DFT results

An O atom (bonded to 3 In and 1 Zn; 2.27 Å from the defect) at interstitial H (charge -1; as H on metal; nearest metals In at 1.8 Å, Zn at 1.9 Å, In at 2.8 Å, Zn at 2.9 Å and In at 2.9 Å) in amorphous indium zinc oxide with an atomic In:Zn ratio of 5:1 was studied in r2SCAN (remark: not checked against measurements; a learned potential made the glass; usually not the lowest form at this charge; without the cell's charged background, about 0.2 eV higher per unit of positive charge; with the core hole its sign may differ), where its initial-state O 1s binding-energy shift (relative to its element's mean in the defect-free film) equals -0.33 eV and its initial-state O 1s binding-energy shift (relative to the same atom without the defect) equals -0.22 eV. Within r2SCAN, an O atom (bonded to 2 In and 2 Zn; 3.44 Å from the defect) at an O vacancy holding one H (charge +1; as H on metal; the missing O was bonded to 3 In; nearest metals In at 2.1 Å, In at 2.2 Å, In at 2.5 Å, Zn at 3.1 Å and Zn at 3.1 Å) in amorphous indium zinc oxide with an atomic In:Zn ratio of 2:1 (remark: not checked against measurements; a learned potential made the glass; without the cell's charged background, about 0.2 eV higher per unit of positive charge; with the core hole its sign may differ) is found to have an initial-state O 1s binding-energy shift (relative to its element's mean in the defect-free film) of 0.29 eV and an initial-state O 1s binding-energy shift (relative to the same atom without the defect) of 0.06 eV. Within r2SCAN, an O atom (bonded to 3 In and 1 Ga; 2.63 Å from the defect) at an O vacancy (charge +2; the missing O was bonded to 3 In and 1 Ga; nearest metals In at 2.2 Å, In at 2.3 Å, Ga at 2.4 Å, In at 2.5 Å and In at 3.3 Å) in amorphous 2:1:1 indium-gallium-zinc oxide (remark: not checked against measurements; a learned potential made the glass; without the cell's charged background, about 0.2 eV higher per unit of positive charge; with the core hole its sign may differ) is found to have an initial-state O 1s binding-energy shift (relative to its element's mean in the defect-free film) of 1.29 eV and an initial-state O 1s binding-energy shift (relative to the same atom without the defect) of 0.69 eV. An O atom (bonded to 1 Ga and 3 Zn; 3.36 Å from the defect) at interstitial H (charge -1; as H on metal; nearest metals Zn at 1.6 Å, Zn at 1.7 Å, Zn at 2.8 Å, Zn at 2.8 Å and Ga at 2.9 Å) in amorphous 1:3:6 indium-gallium-zinc oxide was studied in r2SCAN (remark: not checked against measurements; a learned potential made the glass; usually not the lowest form at this charge; includes a lasting rearrangement of the glass; without the cell's charged background, about 0.2 eV higher per unit of positive charge; with the core hole its sign may differ), where its initial-state O 1s binding-energy shift (relative to its element's mean in the defect-free film) equals 0.38 eV and its initial-state O 1s binding-energy shift (relative to the same atom without the defect) equals 0.28 eV. Within r2SCAN, an O atom (bonded to 1 In and 3 Zn; 2.63 Å from the defect) at an O vacancy holding one H (charge +1; as H on metal; the missing O was bonded to 3 In and 1 Zn; nearest metals In at 2.0 Å, In at 2.1 Å, Zn at 2.5 Å, In at 2.6 Å and Zn at 3.2 Å) in amorphous 2:1:3 indium-gallium-zinc oxide (remark: not checked against measurements; a learned potential made the glass; without the cell's charged background, about 0.2 eV higher per unit of positive charge; with the core hole its sign may differ) is found to have an initial-state O 1s binding-energy shift (relative to its element's mean in the defect-free film) of 0.85 eV and an initial-state O 1s binding-energy shift (relative to the same atom without the defect) of 0.38 eV. Within r2SCAN, an O atom (bonded to 2 In and 1 Ga; to 3 In and 1 Ga without the defect; 2.29 Å from the defect) at an O vacancy (charge +2; the missing O was bonded to 2 In and 1 Ga; nearest metals Ga at 2.0 Å, In at 2.2 Å, In at 2.6 Å, In at 3.0 Å and Ga at 3.4 Å) in amorphous indium gallium oxide with an atomic In:Ga ratio of 2:1 (remark: not checked against measurements; a learned potential made the glass; without the cell's charged background, about 0.2 eV higher per unit of positive charge; with the core hole its sign may differ) is found to have an initial-state O 1s binding-energy shift (relative to its element's mean in the defect-free film) of -0.23 eV and an initial-state O 1s binding-energy shift (relative to the same atom without the defect) of 0.12 eV. Within r2SCAN, an O atom (bonded to 4 In; 3.24 Å from the defect) at an O vacancy (charge 0; the missing O was bonded to 4 In; nearest metals In at 1.9 Å, In at 2.1 Å, In at 2.3 Å, In at 2.8 Å and In at 3.9 Å) in amorphous form of In2O3 (remark: not checked against measurements; a learned potential made the glass; the structure isn't a minimum in HSE06; it may ionize in a larger cell; with the core hole its sign may differ) is found to have an initial-state O 1s binding-energy shift (relative to its element's mean in the defect-free film) of 0.14 eV and an initial-state O 1s binding-energy shift (relative to the same atom without the defect) of -0.05 eV. An O atom (bonded to 3 Ga; 3.46 Å from the defect) at an O vacancy (charge 0; the missing O was bonded to 2 Ga and 1 Zn; nearest metals Zn at 1.3 Å, Ga at 1.6 Å, Ga at 2.8 Å, Ga at 3.2 Å and Ga at 3.5 Å) in amorphous gallium zinc oxide with an atomic Ga:Zn ratio of 2:1 was studied in r2SCAN (remark: not checked against measurements; a learned potential made the glass; includes a lasting rearrangement of the glass; with the core hole its sign may differ), where its initial-state O 1s binding-energy shift (relative to its element's mean in the defect-free film) equals 0.59 eV and its initial-state O 1s binding-energy shift (relative to the same atom without the defect) equals -0.23 eV.